{"formula": "Ti6GaC4", "sg": "Cmcm", "xc": "r2SCAN", "heat of formation [eV per atom]": -0.9}
{"formula": "TiMnFe4", "sg": "F-43m", "xc": "r2SCAN", "heat of formation [eV per atom]": -0.1}
{"formula": "Y2Mo3Si4", "sg": "P21/c", "xc": "r2SCAN", "heat of formation [eV per atom]": -0.7}
{"formula": "GaCdON", "sg": "Pca2₁", "xc": "r2SCAN", "heat of formation [eV per atom]": -0.9}
{"formula": "Nb₂LaRb₂O₇Cl", "sg": "P4/mmm", "xc": "r2SCAN", "heat of formation [eV per atom]": -3.0}
{"formula": "Al₇Cu₁₆Zr₆", "sg": "Fm-3m", "xc": "r2SCAN", "heat of formation [eV per atom]": -0.4}
{"formula": "ScTe3", "sg": "P21/m", "xc": "r2SCAN+rVV10", "heat of formation [eV per atom]": -0.8}
{"formula": "IrCrO₄", "sg": "I4₁md", "xc": "r2SCAN", "heat of formation [eV per atom]": -1.6}
{"formula": "Rh2HfSi", "sg": "Cmcm", "xc": "r2SCAN", "heat of formation [eV per atom]": -1.0}
{"formula": "Ir₃Rh₅", "sg": "P4/mmm", "xc": "r2SCAN", "heat of formation [eV per atom]": 0.0}
{"formula": "Cd₂Ca", "sg": "Imma", "xc": "r2SCAN", "heat of formation [eV per atom]": -0.4}
{"formula": "In₅P₃S₃", "sg": "Cm", "xc": "r2SCAN+rVV10", "heat of formation [eV per atom]": -0.5}
{"formula": "SnNa₃", "sg": "I4/mmm", "xc": "r2SCAN", "heat of formation [eV per atom]": -0.2}
{"formula": "Co₇Fe₃", "sg": "C2/m", "xc": "r2SCAN", "heat of formation [eV per atom]": -0.1}
{"formula": "MgAl3", "sg": "Pm-3m", "xc": "r2SCAN", "heat of formation [eV per atom]": 0.0}
{"formula": "Sn₃Nb₁₀Ge₃", "sg": "Fmm2", "xc": "r2SCAN", "heat of formation [eV per atom]": -0.4}